Computed values

Crystal & Space group & Method & Result \\
\hline
SrHgZn$_2$F$_8$ & I$\bar{4}$ & r²SCAN shifted to the HSE06 gap & n(E ⊥ c) at 589 nm 1.57; index of refraction along c at a wavelength of 589 nm 1.56 \\
Rb$_4$PdSi$_2$O$_7$ & P$\bar{1}$ & r²SCAN shifted to the HSE06 gap & index of refraction at 37° to the b-axis for a wavelength of 589 nm 1.60; refractive index for 589 nm light polarised at an angle of 27° to the a-axis 1.62; n(589 nm) at 49° from c 1.75 \\
MnH2I5 & P1 & r²SCAN+U+rVV10 shifted to the HSE06 gap & index of refraction at 39° to the b-axis for a wavelength of 589 nm 1.43; n(589 nm) at 54° from c 1.98; refractive index for 589 nm light polarised at an angle of 31° to the a-axis 2.38 \\
Ba$_2$LaAlS$_5$ & Cmc2$_1$ & r²SCAN+rVV10 shifted to the HSE06 gap & refractive index n$_a$ at 589 nm 2.35; index of refraction along b at a wavelength of 589 nm 2.31; index of refraction along c at a wavelength of 589 nm 2.30 \\